Simulation summary

crystal & symmetry & system & functional & remark & result \\
\hline
amorphous InGaZnO_x (In/Ga/Zn molar ratio 3/1/1) & - & Zn atom (neighbours O at 1.95, 2.08, 2.10 and 2.17 Å; H at 1.70 Å; nearest metal Ga at 2.82 Å; 1.7 Å from the defect) at an O vacancy with one H 2.9 Å away (charge -1; as H on metal; the missing O was bonded to 2 In, 1 Ga and 1 Zn; the metals nearest to the vacant site are In at 1.4 Å, Ga at 1.7 Å, In at 2.5 Å, Zn at 2.5 Å and In at 3.6 Å) & LAK ΔSCF on r²SCAN geometries & not checked against measurements; a learned potential made the glass; metals trap two of the electrons, and in HSE06 such forms are almost never as stable as charge +1; without the cell's charged background, about 0.2 eV higher per unit of positive charge & Zn 2p core-level binding energy shift relative to the Zn average in the defect-free film 0.00 eV \\
HfO2 & Pca21 & N on O's site next to N on O's site, charge -1, spin 1/2, on the O site with 3 Hf at a mean 2.10 Å and the O site with 4 Hf at a mean 2.18 Å, about C1 symmetry, nucleus: Hf with 6 O at 2.04 to 2.27 Å and 1 N at 2.17 Å, 2.17 Å from the atom with the most spin & HSE06 & this charge is never the stable one; the electron may be partly the host's own & ∫(ρ↑ − ρ↓) dV over the atom's Voronoi cell -0.006 electrons; PAW-sphere s spin population of the atom -0.001 electrons; atomic d spin population ρ$_d$ (PAW sphere) -0.007 electrons \\
Si & - & $\mathrm{N_{i}}$-$\mathrm{O_{i}}$ complex, μ$_{tot}$(q = +1) = 0 μB, μ$_{tot}$(q = 0) = 1 μB & HSE06 & one charge is never the lowest (negative U) & charge-state transition level (+1/0) referenced to the VBM 1.10 eV; charge-state transition level (+1/0) under the CBM 0.04 eV \\
cubic La$_2$O$_3$ & Ia-3 & $\mathrm{Nb_{La}}$, Wyckoff position 24d, coordinated by 6 O at an average distance of 2.45 Å & G0W0 from r²SCAN + r²SCAN relaxation energies & less sure for a partly filled d or f shell; r2SCAN misplaces the host's 4f levels; a charge may not be stable; the host's gap may be too narrow; not converged with the cell's size; not checked against measurements & charge-state transition level (+2/+1) referenced to the VBM 4.32 eV; charge-state transition level (+1/0) referenced to the VBM 4.27 eV \\
amorphous In-Ga-Zn oxide (In:Ga:Zn = 5:1:6) & - & Zn atom (bonded to 4 O; 3.99 Å from the defect) at interstitial H (charge -1; as H on metal; nearest metals Zn at 1.6 Å, Zn at 1.9 Å, In at 2.0 Å, Zn at 2.2 Å and In at 3.4 Å) & LAK on r²SCAN geometries & such values missed their lab check; a learned potential made the glass; usually not the lowest form at this charge & ⁶⁷Zn C_Q -20.8 MHz \\
O vacancy with added 2 H near the interface of SiO2 on Si(001) (model 2) & - & 0.8 Å deep in Si, measured from interface 1 & HISS & one site in one model; a metastable level in HSE06; the same calculation in HSE06 missed its lab check & thermodynamic transition level ε(+2/+1) relative to the Si valence band maximum 0.42 eV \\
single Pd adatom at a square-microfacet (A-type) step on the Ir(111) surface & - & - & RPBE & - & step attachment energy at the ascending step edge, relative to the terrace (negative if bound to the step) -0.776 eV \\
the second intermediate in the aqueous cleavage of the Si-N bond of SiF3-NHSiH3 (a cluster model of silicon nitride) by acid hydrolysis with H3O⁺ & - & 6 further explicit waters, etchant at 1 mol/L, associative path; at this point: adduct & B3LYP-D4/C-PCM & - & interatomic distance r(Si-N) for the bond to the departing group 1.736 angstrom; internuclear separation R(Si–O) of the new bond 1.690 angstrom; ∠(new ligand–central atom–leaving group) 125 ° \\
bare Cu(110) & - & ordered monolayer of the amine C4H11N (R-NH2 → RNH2*, R = butyl), 3.72 molecules per nm², 1 per cell & optB88-vdW on rev-vdW-DF2 geometries & this kind of calculation missed its lab check; such changes were mostly too negative; noisy by about 0.05 eV; a thicker slab binds a little more weakly & work function shift ΔΦ on coating -2.08 eV \\
monoclinic O$_2$Zr & P2$_1$/c & $\mathrm{C_{O}}$-$\mathrm{Cl_{O}}$ complex, charge -2, spin 1/2, on the O site with 4 Zr at a mean 2.21 Å and the O site with 3 Zr at a mean 2.09 Å, about C1 symmetry, nucleus: Zr with 7 O at 2.02 to 2.31 Å, 3.27 Å from the atom with the most spin & r²SCAN on HSE06 geometries & not checked against measurements & quadrupolar coupling constant of ⁹¹Zr -19.9 MHz \\
interstitial H in amorphous In2O3 (in cells of 150 atoms) & - & 150-atom sample no. 1, Fermi level at the conduction band minimum, against ½H2 & r2SCAN & a learned potential made the glass; the activation energy is too high, to judge by measurements on In-Ga-Zn oxides & sum of the lowest formation energy and the long-range migration barrier, charge +1 -0.49 eV \\
the reaction SiH2I2* → SiHI2* + H* on Si-terminated PtSi(011) (axes b < a < c) precovered with 6.3 Cl per nm² & - & 1.58 nm² cell & r²SCAN+rVV10//rev-vdW-DF2 & not checked against measurements; the surface itself rearranges & surface reaction energy ΔE, each adsorbate in its own cell 0.21 eV \\
interstitial Ga near the a-SiO$_2$/a-InGaZnO$_4$ interface (model 2) & - & d = 2.3 Å from interface 2 into a-SiO$_2$, bonding: 5 O (q = +3), 1 O (q = +1) & HISS & one site in one model; not converged with the cell's size; an unsure charge correction; its depth differs with its charge; the same calculation in HSE06 missed its lab check & U_eff = E(q+1) + E(q−1) − 2E(q) at q = +2 -2.30 eV \\
Al$_3$Sc & Pm-3m & $\mathrm{N_{i}}$-$\mathrm{Vac_{Al}}$ complex & LAK + defect scattering theory & not checked against measurements & residual resistivity per atomic percent in the dilute limit 20.6 μΩ cm per at.% \\
S-decorated V_O near the interface between Al$_2$O$_3$ and GaN(0001) & - & 0.8 Å inside the a-Al$_2$O$_3$ layer, measured from interface 1 with the Ga-face (0001) of GaN & HISS & one site in one model; includes a wider rearrangement of the stack; the same calculation in HSE06 missed its lab check & +2/0 CTL relative to the GaN VBM 1.09 eV \\
Q³ α-cristobalite SiO$_2$(101) surface (4.9 SiOH nm⁻²) & - & band of the Si-O stretch of OH bonded to Si and Zr (one mode per cell) at the reacting site before the step Zr-O-H* + HfCl4 → Zr-O-HfCl3* + HCl (earlier: ZrCl4 binds at O-H and loses Cl as HCl, then H2O replaces the grafted group's Cl with OH, releasing HCl (three times)), cell covering 1.6 square nanometres & rev-vdW-DF2 & not checked against measurements & IR band intensity per simulation cell (electric field along the surface normal) 14 km/mol \\
Zn at the coincidence interface of Ru(0001) with TiN(001) & - & one solute atom per 1.01 nm², matched at 16:11 surface cells, rotated by 4.3°, TiN strained by 3.1% and -0.2% & PBEsol & the same calculation in r2SCAN missed its lab check; an idealized interface, with no sites tried inside the TiN & effect of solute on work of separation, per solute atom, Rice-Wang (positive = cohesion-enhancing, negative = embrittling), Ru-side fracture surface carrying the solute -0.17 eV \\
reaction Al(Me-amd)I2* → AlI2* + Me-amd* on Al/Cu-terminated η2-CuAl(001) (axes b < c < a) & - & Me-amd: N,N'-dimethylacetamidinate & r²SCAN+rVV10//rev-vdW-DF2 & this method puts whole depositions too far uphill & surface reaction energy ΔE, each adsorbate in its own cell 0.22 eV \\
amorphous InGaZnO_x (In/Ga/Zn molar ratio 4/1/1) & - & O atom (bonded to 1 In, 1 Ga and 1 Zn; 2.88 Å from the defect) at interstitial H (charge -1; as a hydroxyl; nearest metals In at 2.4 Å, Ga at 2.5 Å, In at 2.5 Å, In at 2.6 Å and Zn at 2.7 Å) & r2SCAN & not checked against measurements; a learned potential made the glass; it may ionize in a larger cell; metals trap two of the electrons, and in HSE06 such forms are almost never as stable as charge +1; includes a lasting rearrangement of the glass; without the cell's charged background, about 0.2 eV higher per unit of positive charge; with the core hole its sign may differ & O 1s XPS binding energy shift (initial-state approximation) referenced to the mean of all O sites in the defect-free film 0.42 eV; defect-induced initial-state shift in the O 1s binding energy of the same atom 0.29 eV \\
CSi & P6$_3$mc & 6H, uniaxial tensile stress along [10-10] & r2SCAN & - & Young's modulus E in the linear elastic regime 499 GPa \\
rutile TiO2 & P42/mnm & Rh on Ti's site, charge +1, spin 1, about Cs symmetry, nucleus: Ti with 6 O at 1.82 to 2.16 Å, 3.66 Å from the atom with the most spin, mean of 2 alike & HSE06 & - & ∫(ρ↑ − ρ↓) dV over the atom's Voronoi cell -0.005 electrons; net p-electron spin within the atom's projector augmented-wave sphere 0.001 electrons; atomic d spin population ρ$_d$ (PAW sphere) -0.006 electrons \\
AlN & - & $\mathrm{Ir_{Al}}$, charge 0, spin 1, about C3v symmetry, nucleus: Al with 4 N at 1.88 to 1.91 Å, 3.21 Å from the atom with the most spin, mean of 3 alike & PBEsol on HSE06 geometries & - & ²⁷Al quadrupolar coupling constant 2.73 MHz; ∫(ρ↑ − ρ↓) dV over the atom's Voronoi cell 0.005 electrons \\
C_1 on clean NiAl(110) & - & - & RPBE & the same calculation in r2SCAN+rVV10 missed its lab check on barriers & adatom migration barrier for hopping in the most favorable direction 1.676 eV \\
Ni substituting for Co at the Σ5 (310)[001] symmetric tilt grain boundary in fluorite CoSi$_2$ & - & 1 solute atom per 0.89 nm² & PBEsol & not checked against measurements & energy of the solute at its most stable segregation site minus that on a substitutional site in bulk CoSi$_2$ -0.13 eV \\
CoAl & Pm-3m & randomly placed interstitial C atoms, 6.1 per 100 lattice sites, begun with parallel moments, atoms at rest, averaged over directions & r²SCAN + Kubo-Greenwood on PBEsol geometries & not checked against measurements; functionals differ widely on it; not fully relaxed; this functional tends to overestimate metals' moments & spin-resolved residual resistivity for spin aligned with the starting magnetization 180 μΩ·cm; single-spin-channel residual resistivity ρ$_0$ (spin antiparallel to the initial magnetisation) 180 μΩ·cm \\
interstitial C near the interface of SiO2 on the polar faces of 4H-SiC (model 3) & - & 4.9 Å into the amorphous SiO2 from interface 1, the Si face, (0001), of 4H-SiC against SiO2, bonded to 1 O + 1 Si at charge +2, bonded to 1 O + 2 Si at charge -1 & r2SCAN & one site in one model; includes a wider rearrangement of the stack; the defect moves or rebonds away from this site; not converged with the cell's size; its depth differs with its charge; the same calculation in HSE06 missed its lab check & U_eff = E(q+1) + E(q−1) − 2E(q) at q = +1 -0.23 eV \\
amorphous In-Ga-Zn oxide (In:Ga:Zn = 1:3:2) & - & O atom (bonded to 1 In, 1 Ga and 2 Zn; 2.36 Å from the defect) at an O vacancy holding one H (charge -1; as H on metal; the missing O was bonded to 2 Ga and 1 Zn; nearest metals Ga at 1.6 Å, Zn at 1.7 Å, Ga at 1.9 Å, Ga at 2.9 Å and Zn at 3.4 Å) & r2SCAN & not checked against measurements; a learned potential made the glass; it may ionize in a larger cell; metals trap two of the electrons, and in HSE06 such forms are almost never as stable as charge +1; without the cell's charged background, about 0.2 eV higher per unit of positive charge; with the core hole its sign may differ & O 1s XPS binding energy shift (initial-state approximation) referenced to the mean of all O sites in the defect-free film -0.07 eV; defect-induced initial-state shift in the O 1s binding energy of the same atom -0.03 eV \\
clean Si(001)-2×1, with its top layer of As & - & neutral Sb atom on Si's site, 2.36 nm² cell & HSE06-D3(BJ)//r²SCAN+rVV10 & r2SCAN+rVV10 missed its lab check; includes a rearrangement of the surface; its electronic state is in doubt & third-layer segregation energy under a dimer row, referenced to the ninth layer, negative if favourable 0.24 eV \\
PH$_3$(ads) on Mo$_5$Si$_3$(110) with Si termination & - & - & rev-vdW-DF2 & - & vibrational zero-point energy change accompanying adsorption 0.07 eV; total net Bader charge summed over the adsorbate atoms -0.15 e; ΔWF on adsorption, 1.01 nm² per adsorbate -0.54 eV; upper end of the adsorbate's harmonic vibrational spectrum 2285 cm^-1 \\
the gas-phase protolysis Ta(NH2)I4 + NH3 → Ta(NH2)2I3 + HI & - & - & CCSD(T)//ωB97X-D3(BJ) & the same calculation in ωB97M-V missed its lab check on transition metals' reaction enthalpies & enthalpy of reaction at 298 K 30.8 kJ mol⁻¹ \\
GaN(0001) with 3 F per 4 outermost Ga atoms & - & reaction Ga* + F* + H2(g) → GaH* + HF(g) at a top Ga atom (originally bonded to 3 N and 3 F), simulation cell with a 1.40 nm² cross-section parallel to the surface & RPBE//r²SCAN+rVV10 & not checked against measurements; the polar slab has an unscreened field & reaction energy of the ligand's uptake 0.62 eV \\
GaSe-type In$_2$SSe bilayer in AbbA CbbC stacking with the layers facing each other through their S planes, each layer S-In-In-Se from the interface outward & - & stacking listed bottom to top, anions in uppercase & optB86b-vdW & not checked against measurements & VBM relative to the vacuum level above -5.919 eV; E$_{CBM}$ − E$_{vac}$ (top side) -4.750 eV \\